Simulation summary

- *SiBr2I → *SiBr2 + *I on C54-TiSi2(111) (Si-terminated): harmonic transition-state theory on rev-vdW-DF2 (remark: this method missed its lab check on barriers) log10 of the forward rate constant in s⁻¹ at 200 °C 11.5, log10 of the forward rate constant in s⁻¹ at 300 °C 11.7, log10 of the forward rate constant in s⁻¹ at 400 °C 11.8, log10(k_rev/s⁻¹) at 300 °C, per site at unit coverages 9.9
- reaction Al(dmap)(CH3)* → Al(CH3)* + dmap* on Cu(111), dmap: 1-dimethylamino-2-propoxide: harmonic transition-state theory on rev-vdW-DF2 (remark: this method missed its lab check on barriers; the saddle has no imaginary mode on a rigid slab; DFT didn't follow the whole path) log10 of the forward rate constant in s⁻¹ at 200 °C -3.4, log10 of the forward rate constant in s⁻¹ at 300 °C -0.6, log10 of the forward rate constant in s⁻¹ at 400 °C 1.3, log10(k_rev/s⁻¹) at 300 °C, per site at unit coverages 7.4